{"formula": "Ca2MnPd3As4", "sg": "P-4m2", "case": "neutral Pd on the As site (PdAs) (site 2 of 3), 30-atom cell", "xc": "DFT-r2SCAN", "electronic DOS in a window of about ±0.4 eV centered on the Fermi energy [states/eV per atom]": 0.404, "spin polarization around the Fermi energy [%]": 10.21, "total magnetic moment per cell [μ_B]": 11.96, "largest local magnetic moment (spin contribution) [μ_B]": 4.075}
{"formula": "Fe2Co2Ni(100) surface", "sg": "I4mm", "case": "3.7 Å film", "xc": "DFT-HSE06", "remark": "doubtful: the run may have ended in a false, metastable or unconverged electronic or spin state", "net spin moment [μB per atom]": 2.20}
{"formula": "MgPtAgGa(110) surface", "sg": "F-43m", "case": "11.1 Å film", "xc": "HISS", "workfunction [eV]": 4.49}
{"formula": "CaGa4", "sg": "I4/mmm", "case": "(100) surface, 6.5 Å film", "xc": "DFT-r2SCAN", "workfunction [eV]": 4.15}
{"formula": "Ni5Cu2", "sg": "C2/m", "xc": "DFT-PBEsol", "electronic DOS in a window of about ±0.4 eV centered on the Fermi energy [states/eV per atom]": 1.377, "spin polarization around the Fermi energy [%]": -48.19, "largest local magnetic moment (spin contribution) [μ_B]": 0.555}
{"formula": "TiVSi4", "sg": "C2/m", "case": "neutral Si vacancy (next to 4 Si, 1 Ti and 3 V), 36-atom cell", "xc": "HSE12", "electronic DOS in a window of about ±0.4 eV centered on the Fermi energy [states/eV per atom]": 0.209}
{"formula": "HfZrGe2O8", "sg": "Pm", "case": "neutral H interstitial defect (H_{i}), 24-atom cell, from the pure elements", "xc": "rev-vdW-DF2", "remark": "doubtful: it includes the strain energy of another functional's geometry", "formation enthalpy [eV]": 1.19}
{"formula": "Ga3NPSb", "sg": "Imm2", "xc": "PET-MAD-S 1.6 (machine-learned potential)", "elastic-constant Debye temperature TD [K]": 317.5}
{"formula": "Sr2Ni3", "case": "slab model of the (100) surface, about 8 Å thick, with Eu for the outermost Sr", "xc": "DFT-PBEsol", "mean nearest-neighbour distance [Å]": 2.575, "thickness between the outermost atoms [Å]": 6.730, "nearest-neighbour distance from a substitution site to the rest of the slab [Å]": 3.024}
{"formula": "Z-phase NbCrN", "case": "neutral vacancy on the N sublattice (VN), 24-atom cell, from the pure elements", "xc": "OFR2", "formation enthalpy [eV]": 2.98}
{"formula": "TaNb7Ru", "sg": "Imm2", "xc": "DFT-PBEsol", "V/N [A^3/atom]": 16.9}
{"formula": "PbAt2", "sg": "R-3m", "case": "2D form, 2 layers", "xc": "rVV10", "electron affinity [eV]": 4.16}
{"formula": "Sc4Co5RhSn4", "sg": "Pm", "xc": "PET-OMat-S (machine-learned potential)", "formation energy per atom [eV/atom]": -0.50}
{"formula": "HfCu4Al", "sg": "F-43m", "case": "Ni at the Cu position (NiCu), 1 in 16", "xc": "SCAN", "electronic DOS in a window of about ±0.4 eV centered on the Fermi energy [states/eV per atom]": 0.366}
{"formula": "CoAsS", "sg": "Pca21", "case": "(010) surface, 11.0 Å film", "xc": "PBEsol+U", "electron affinity [eV]": 4.75}
{"formula": "Cd5ZnS4Se2", "sg": "Pmm2", "case": "Al at the Cd position (AlCd) (next to 2 S and 2 Se), 1 in 20", "xc": "SevenNet-l3i5 (machine-learned potential)", "ΔE_sub [eV]": -0.93}